Computed values

LiNbO3-type ZnGeO3 | optB86b-vdW | mean electron mass 0.23 m_e
AlPd2Cu (P4/mmm) | hybrid DFT (HSE06) | elastic Debye temperature 366.7 K